Simulation summary

orthorhombic HgO, -1.5% uniaxial strain parallel to [100]
functional: r²SCAN+D3(BJ)
lowest optical-branch frequency at the BZ center (negative for an imaginary mode): 35.80 cm⁻¹

Au₂In₄LuY (Amm2, No. 38)
functional: r2SCAN
E_f: -0.6 eV per atom

Ba2SBr2 (R-3m), on the lattice of Pb2SBr2
functional: evGW0@r²SCAN
calculated band gap Eg: 4.8 eV

C₄H₁₂Br₄FeAs (F4̄3m, No. 216), [001]–[110] shear strain: +1.5%
functional: MACE-MPA-0+D3(BJ) (machine-learned potential)
strain-induced change in total energy: 0.071 meV atom⁻¹
tangential stress: 0.097 GPa

BIr₃Sm (Pm3̄m, No. 221), ε_biax = +1.5% in the (001) plane
functional: PBEsol
total magnetic moment per atom: 1.0 Bohr magnetons per atom

CoIr₇Pd₄ (C2, No. 5)
functional: PBEsol
average volume per atom: 14 A^3/atom

Ge4SeTe3 (Cm), -1.2% biaxial strain in the (001) plane
functional: HSE06
calculated minimum direct energy gap: 0.963 eV
strain-induced change in total energy: 1.603 meV atom⁻¹
mean in-plane stress σ∥ (positive = tensile): -0.763 GPa

Cr₆Ge₆Nb (P6/mmm, No. 191)
functional: PET-OMat-S (machine-learned potential)
G_Hill: 98.81 GPa
VRH Young's modulus: 247.4 GPa
elastic stiffness constant C11: 290.2 GPa
elastic stiffness constant C12: 113.0 GPa
elastic stiffness constant C13: 89.29 GPa
elastic stiffness constant C33: 333.5 GPa

Fr₂H₆Hf (P3̄m1, No. 164)
functional: PET-MAD-S 1.6 (machine-learned potential)
G_Hill: 6.36 GPa
VRH Young's modulus: 16.08 GPa
elastic stiffness constant C11: 23.23 GPa
elastic stiffness constant C12: 5.93 GPa
elastic stiffness constant C13: 8.71 GPa
elastic stiffness constant C33: 12.68 GPa

Sr3TiFe2O9 (P4/mmm), +1.6% uniaxial strain along [110], other dimensions held
functional: r2SCAN
total magnetic moment per atom: 0.5 Bohr magnetons per atom

AsCo₂Ni₉ (P4/mmm, No. 123)
functional: PET-OMat-S (machine-learned potential)
average volume per atom: 11 A^3/atom

Zn2Al3 (P-3m1)
functional: PET-OMAD-S (machine-learned potential)
elastic stiffness constant C11: 69.65 GPa
elastic stiffness constant C12: 98.38 GPa
elastic stiffness constant C13: 52.81 GPa
elastic stiffness constant C33: 86.92 GPa
elastic stiffness constant C44: -1.07 GPa